First-principles data

crystal  system  method  remark  result
the transition state for diffusion of F into the Ni/Si-terminated NiSi(010) surface  axes b < a < c, 1.7 F atoms/nm², between its most stable site up to 2.15 Å deep and that 2.15 to 4.3 Å deep  rev-vdW-DF2  the saddle leads to a state with a displaced host atom  vertical position of F above the clean surface's outermost atoms -2.25 angstrom; F–Si NN distance 1.68 angstrom; F–Ni NN distance 2.10 angstrom; Bader charge on F -0.91 e
atomic F on the Si-terminated C49-TiSi2(021) surface  axes a < c < b, the most weakly bound atom of an adsorbed layer of 4.9 F atoms/nm² (4 per cell), with the others left on the surface, most stable site  rev-vdW-DF2  the real surface would probably be partly covered by its own adatoms  vertical position of F above the clean surface's outermost atoms 1.72 angstrom; F–Si NN distance 1.64 angstrom; distance between F and its nearest F neighbour in the adsorbed layer 4.16 angstrom; Bader charge on F -0.86 e